Simulation summary

When an O atom (bonded to 2 In, 1 Ga and 1 Zn at 1.89 to 2.24 Å) in amorphous InGaZnO4 cooled from the melt at 270 K/ps (pristine structure from quench run 8) is calculated with LAK on r2SCAN geometries (remark: such values missed their lab check; a learned potential made the glass), the ¹⁷O quadrupolar coupling constant C_Q is -3.08 MHz.